First-principles data

We ran r2SCAN on Zn5AuZr6 (#71) and found that its product of resistivity and electron mean free path along the least favourable axis is 28.5 ×10⁻¹⁶ Ω m².
We ran r2SCAN on Pt2Ta4C (#227) and found that its occupation n_5d per Ta atom is 3.9, its centroid of the occupied Ta 5d PDOS (EF = 0) is -2.87 eV, its occupation n_5d per Pt atom is 8.8, its centroid of the occupied Pt 5d PDOS (EF = 0) is -4.44 eV, its occupation n_2p per C atom is 3.4 and its centroid of the occupied C 2p PDOS (EF = 0) is -4.43 eV.